GGA-PBE predicts that Sr$_{2}$ScNbO$_{6}$ (Pmm2) has a volumetric mass density of 4.948 g/cm³, a mean nearest-neighbor separation of 2.111 Å, a lattice parameter along the a axis of 4.066 Å, a length of lattice vector b of 8.166 Å, a c lattice constant of 4.135 Å and an average Sc-site bond length (5 nearest neighbors) of 2.072 Å.
r2SCAN meta-GGA predicts that HgSb3 (I4/mmm) has a volumetric mass density of 8.783 g/cm³, a mean nearest-neighbor separation of 3.264 Å, a lattice parameter along the a axis of 5.253 Å, a c lattice constant of 7.754 Å and an average Sb-site bond length (14 nearest neighbors) of 3.480 Å.